DFT results

| Compound | Space group | Functional | Result |
|---|---|---|---|
| Ba2Pd5Zn12 | R-3m | DFT (r2SCAN) | ε″ (interband, 3 eV) 8.3; ε″ (interband, 5 eV) 4.8 |
| ScFeGa3 | Pm-3m | DFT (r2SCAN) | Ga 4p electron count per atom (filled states) 2.2; band center ε_4p − EF of occupied Ga states -3.73 eV |
| orthorhombic Ta₃S₂ | Aem2 | DFT (r2SCAN) | N(EF) 0.071 per eV per atom |
| rhombohedral Sc₄Au₃In | R3̄m | DFT (r2SCAN) | nearest-neighbour bond length d(Sc–Au) 2.83 Å; nearest-neighbour bond length d(Sc–In) 3.02 Å |
| rhombohedral La₄PTe₃ | R3̄m | r²SCAN+rVV10 | bare Drude plasma energy 3.30 eV; minimum principal-axis bare plasma energy ħω_p,min 2.61 eV; lowest plasmon energy 10.49 eV; total solar absorptance of an opaque surface 58 %; visible light transmission (VLT) through a 10 nm film 72 %; energy width ΔE of the hyperbolic window 0.00 eV |
| tetragonal Ba₂Rh₃PdSn₄ | P4̄m2 | DFT (r2SCAN) | absolute value of eQV_zz/h at the palladium nucleus 139 MHz; highest NQR transition frequency for Pd 41.8 MHz |
| orthorhombic Ag₇Zn₂InSb₂ | Cmmm | DFT (r2SCAN) | N(EF) including spin-orbit coupling 0.26 per eV per atom |
| tetragonal Sr₂RuRhGe₂ | P4̄m2 | DFT (r2SCAN) | real part of the dielectric constant at a wavelength of 633 nm 0.43; imaginary part of the dielectric constant at a wavelength of 633 nm 14 |